Calculated properties

At the rev-vdW-DF2 level, ZrTi2C3 (space group Immm) shows a density of states N(E) averaged over approximately EF ± 0.2 eV of 0.152 states/eV per atom.
According to DFT-LDA, HfMoNb (space group P3m1, #156) has a density of states N(E) averaged over approximately EF ± 0.2 eV of 1.047 states/eV per atom and a mean magnitude of the group velocity on the Fermi surface of 3.832 10⁵ m/s.
At the GFN1-xTB (tight binding) level, 1T-NbS2 (at 1 GPa) shows a density of states N(E) averaged over approximately EF ± 0.2 eV of 1.086 states/eV per atom and a mean magnitude of the group velocity on the Fermi surface of 2.145 10⁵ m/s.
At the rVV10 level, WCo7 (space group Fm-3m, #225) shows a density of states N(E) averaged over approximately EF ± 0.2 eV of 1.016 states/eV per atom, an electron spin polarization in an energy window around EF of -59.88 % and a largest atomic spin magnetic moment of 1.967 μ_B.
According to WC, beta′-TaRu has a density of states N(E) averaged over approximately EF ± 0.2 eV of 1.011 states/eV per atom and a mean magnitude of the group velocity on the Fermi surface of 4.799 10⁵ m/s.
At the optB88-vdW level, InPd6Te (space group P4/mmm, #123) (-1% uniaxial strain along [110]) shows a density of states N(E) averaged over approximately EF ± 0.2 eV of 0.624 states/eV per atom, an energy relative to the unstrained structure of 0.624 meV atom⁻¹ and a uniaxial tensile stress (negative in compression) of -1.140 GPa.
According to PBEsol+SOC, Fe2NiZnC (space group P4/mmm) (on the lattice of Fe2NiZnN) has a density of states N(E) averaged over approximately EF ± 0.2 eV of 0.809 states/eV per atom, a largest atomic spin magnetic moment of 1.362 μ_B and a largest orbital moment magnitude on any atom of 0.019 μ_B.
At the GGA-PBEsol level, Pd2Cu2Sn (space group C2/m, #12) (+3% biaxial strain in the (001) plane) shows a density of states N(E) averaged over approximately EF ± 0.2 eV of 0.397 states/eV per atom, an energy relative to the unstrained structure of 7.593 meV atom⁻¹ and a mean in-plane stress σ∥ (positive = tensile) of 3.051 GPa.
According to GGA-PBEsol, La3CuZn2CdSi2 (space group Amm2, #38) has a density of states N(E) averaged over approximately EF ± 0.2 eV of 0.477 states/eV per atom.
According to optB88-vdW, Hf5AlC2 (space group P-6m2, #187) has a density of states N(E) averaged over approximately EF ± 0.2 eV of 0.389 states/eV per atom.
At the GGA-PBEsol level, Ca2Pt2GaSn3 (space group Cm, #8) (at 1.5 GPa) shows a density of states N(E) averaged over approximately EF ± 0.2 eV of 0.308 states/eV per atom.
At the GGA-PBEsol level, Ti3MoCo3Al (space group P-6m2, #187) shows a density of states N(E) averaged over approximately EF ± 0.2 eV of 1.018 states/eV per atom.
At the GGA-PBEsol level, C15 ZrCo2 (space group Fd-3m) (+0.5% biaxial strain in the (001) plane) shows a density of states N(E) averaged over approximately EF ± 0.2 eV of 1.244 states/eV per atom, an energy relative to the unstrained structure of 0.684 meV atom⁻¹ and a mean in-plane stress σ∥ (positive = tensile) of 1.581 GPa.
According to r2SCAN meta-GGA, BaTiS3 (space group Pm-3m, #221) has a density of states N(E) averaged over approximately EF ± 0.2 eV of 0.172 states/eV per atom, a Hill-averaged shear modulus GH of 42.72 GPa, a polycrystalline Young's modulus (Hill) of 108.8 GPa, an elastic constant C11 of 133.9 GPa, an elastic constant C12 of 53.40 GPa and an elastic constant C44 of 44.44 GPa.
According to r2SCAN meta-GGA, Hf2IrSi2 (space group C2/m) has a density of states N(E) averaged over approximately EF ± 0.2 eV of 0.421 states/eV per atom.
At the r2SCAN meta-GGA level, Ti2FeIr2PdAl2 (space group P-4m2, #115) shows a density of states N(E) averaged over approximately EF ± 0.2 eV of 0.423 states/eV per atom, an electron spin polarization in an energy window around EF of 29.96 % and a largest atomic spin magnetic moment of 1.619 μ_B.
At the GGA-PBEsol level, MAX-phase V2GaC shows a density of states N(E) averaged over approximately EF ± 0.2 eV of 0.559 states/eV per atom.
At the DFT-LDA level, Pb3Hg2S4Te (space group R3m, #160) shows a density of states N(E) averaged over approximately EF ± 0.2 eV of 0.117 states/eV per atom.
At the PBEsol+SOC level, Hf4C2GeZn (space group P-6m2, #187) shows a density of states N(E) averaged over approximately EF ± 0.2 eV of 0.467 states/eV per atom.
According to TM, Zr6CuP2 (space group P-62m, #189) has a density of states N(E) averaged over approximately EF ± 0.2 eV of 0.928 states/eV per atom.
According to GAM, Ni2W2Si3Ge (space group P4mm, #99) (+3% shear strain between [100] and [001]) has a density of states N(E) averaged over approximately EF ± 0.2 eV of 0.717 states/eV per atom, an energy relative to the unstrained structure of 3.936 meV atom⁻¹ and a shear stress of 3.484 GPa.
According to BLYP, TaPt2Se4STe (space group Cm) has a density of states N(E) averaged over approximately EF ± 0.2 eV of 0.443 states/eV per atom.
At the TASK level, Mg2NiCu3 (space group R-3m, #166) shows a density of states N(E) averaged over approximately EF ± 0.2 eV of 0.321 states/eV per atom.
According to DFT-LDA, Y2Fe2In (space group Cmmm) has a density of states N(E) averaged over approximately EF ± 0.2 eV of 0.984 states/eV per atom.